Computed values

| formula | case | theory | remark | initial-state Zr 3d binding-energy shift with respect to the pristine crystal [eV] |
|---|---|---|---|---|
| monoclinic ZrO₂ | tantalum–vacancy defect pair (TaZr–VO), charge -3, on the O site with 3 Zr at 2.05 to 2.16 Å, atom: Zr with 6 O at 2.14 to 2.53 Å and 1 Ta at 2.77 Å, 1.9 Å from the defect | r²SCAN ΔSCF | such values missed their lab check, which had only other elements | -2.00 |